Computed values

crystal & space group & system & measured & theory & remark & result \\
\hline
orthorhombic Na$_2$Pb$_{25}$Se$_{27}$ & Immm, orthorhombic & dopants on nearby sites & - & DFT (r2SCAN) & doubtful & E(pair) − E(isolated defects) 0.486 eV \\
Sr2MgAu4Ge3 & P-4m2 & neutral Mg-on-Au antisite (site 3 of 3), 30-atom cell, from the pure elements & - & DFT-LDA & doubtful: it includes the strain energy of another functional's geometry & formation energy E$_f$ 1.2 eV \\
rhombohedral Rb$_2$KCu$_3$As$_2$ & R-3m, rhombohedral & neutral rubidium interstitial, periodic cell with 32 atoms & - & r2SCAN+SOC & - & calculated max. energy gap near E$_F$ 1.429 eV; calculated electronic gap between occupied and empty levels 0.000 eV \\
tetragonal ordered In$_{0.75}$Ga$_{0.25}$P (100) surface & I-42m, tetragonal & thickness t = 5.8 Å & - & DFT (r2SCAN) & - & γ$_{surf}$ 0.9 J/m² \\
triclinic MgCu$_2$Zn$_{10}$ & P-1, triclinic & cobalt dopant on a copper site (site 2 of 2), on 1 of 4 sublattice sites & - & r2SCAN+rVV10 & - & DOS near E$_F$ (about ±0.4 eV) 0.294 states/eV per atom \\
monoclinic SnWMoS$_6$ & Cm, monoclinic & - & - & rVV10 & - & atomic volume 20 Å³ per atom \\
cubic ordered Hg$_{0.75}$Zn$_{0.25}$S & P-43m, cubic & antimony dopant on a zinc site, on 1 of 4 sublattice sites & - & r2SCAN+rVV10 & doubtful: it includes the strain energy of another functional's geometry & ΔE$_{sub}$ 3.0 eV \\
monoclinic Sc$_6$Sb$_5$Se (010) surface & C2/m, monoclinic & thickness t = 12.2 Å & - & DFT (r2SCAN) & - & WF 4.2 eV \\
monoclinic Ru$_3$Pt$_4$NiAl$_4$ & Cm, monoclinic & neutral vacant aluminum site (next to 4 Pt and 3 Ru), periodic cell with 36 atoms & - & r2SCAN+SOC & - & DOS near E$_F$ (about ±0.4 eV) 0.724 states/eV per atom \\
C15 EuIr$_2$ & - & - & - & MACE-MPA-0 (machine-learned potential) & - & E$_{form}$ -0.5 eV/atom \\
NiAs-type magnesium telluride & P6$_3$/mmc, hexagonal & titanium dopant on a magnesium site, on 1 of 36 sublattice sites & undoped MgTe (phase not stated): band gap 3.49 eV & DFT (PBEsol) & doubtful: the moment doesn't fit the electron count, so bands are partly filled on this k-mesh & calculated max. energy gap near E$_F$ 0.650 eV; calculated electronic gap between occupied and empty levels 0.000 eV \\
orthorhombic Mg$_{14}$ZrAl & Amm2, orthorhombic & cadmium dopant on a magnesium site (site 7 of 7), doped with 1.79% cadmium & - & hybrid DFT (HSE06) & - & DOS near E$_F$ (about ±0.4 eV) 0.409 states/eV per atom \\
beta-trisilicon tetranitride & - & - & Si3N4 (amorphous): band gap 5.0 eV (stoichiometric) & hybrid DFT (HSE06) & - & calculated energy band gap 5.8 eV \\
K2H6SnO6 & R-3 & neutral H vacancy, 60-atom cell & - & DFT (PBEsol) & doubtful: the cell isn't fully relaxed & net spin magnetization integrated over the cell 1 Bohr magnetons; maximum atom-resolved spin moment 0.622 Bohr magnetons \\
G-phase MnAl$_{12}$ & - & palladium dopant on an aluminum site, on 1 of 24 sublattice sites & - & DFT (r2SCAN) & - & DOS near E$_F$ (about ±0.4 eV) 0.358 states/eV per atom \\
tetragonal MgLaPd$_2$Zn & I-4m2, tetragonal & neutral zinc-on-palladium antisite, periodic cell with 25 atoms & - & rev-vdW-DF2 & - & DOS near E$_F$ (about ±0.4 eV) 0.518 states/eV per atom \\
tetragonal ordered LaSe$_{0.8}$S$_{0.2}$ (110) surface & I4/mmm, tetragonal & thickness t = 12.0 Å & - & DFT-LDA & doubtful: it includes the strain energy of another functional's geometry & γ$_{surf}$ 0.7 J/m² \\
tetragonal plutonium ditelluride (100) surface & P4/nmm, tetragonal & thickness t = 10.9 Å & - & hybrid DFT (HSE06) & - & calculated energy band gap 0.0 eV \\
tetragonal Pd$_4$Ag$_5$ & I4/mmm, tetragonal & - & - & DFT (r2SCAN) & doubtful: the average over energy may be far from the value at the Fermi level itself, and can even change the other way & DOS near E$_F$ (about ±0.4 eV) 0.487 states/eV per atom \\
cubic BaRu$_4$Sb$_{12}$ & Im-3, cubic & osmium dopant on a ruthenium site, on 1 of 8 sublattice sites & - & PET-OMat-S (machine-learned potential) & - & ΔE$_{sub}$ 0.6 eV \\
trigonal Ag$_7$Cu$_2$ & P-3m1, trigonal & - & - & DFT (PBEsol) & - & atomic volume 16 Å³ per atom \\
HfTi2Al2 & - & (100) film, about 7 Å thick (on the ordered crystal's own axes), with Mg for the outermost Al & - & DFT (PBEsol) & doubtful & net spin moment 0.1 Bohr magnetons per atom \\
monoclinic Zr$_5$NbC$_5$ & C2/m, monoclinic & - & - & HSE03 & - & atomic volume 14 Å³ per atom \\
hexagonal LaAu$_5$ & P6/mmm, hexagonal & - & - & DFT (r2SCAN) & - & DOS near E$_F$ (about ±0.4 eV) 0.518 states/eV per atom \\